## CdAl2Se4 (Fd-3m)
PET-OMat-S (machine-learned potential) results
bulk modulus K: 64 GPa
experiment: CdAl2Se4 (defect chalcopyrite, I-4): bulk modulus 52.1 GPa (second-order Birch-Murnaghan fit, high-pressure X-ray diffraction)

## CdSiN2 (P3m1), at 3 GPa
SevenNet-0 (machine-learned potential) results
volume: 12.1 Å³ per atom

## Ir-Pt-Au compound IrPtAu<sub>2</sub> (P-6m2, #187)
MACE-MPA-0 (machine-learned potential) results
Hill-averaged shear modulus G<sub>H</sub>: 41.79 GPa
Young's modulus (Voigt–Reuss–Hill average): 117.0 GPa
elastic stiffness c11: 329.1 GPa
elastic stiffness c12: 189.4 GPa
elastic stiffness c13: 124.6 GPa
elastic stiffness c33: 250.0 GPa

## Hf<sub>5</sub>TaN<sub>6</sub> (hafnium tantalum nitride) (Amm2, #38)
GGA-PBE results
near-Fermi-level density of states (DOS, window half-width ≈ 0.4 eV): 0.283 states/eV per atom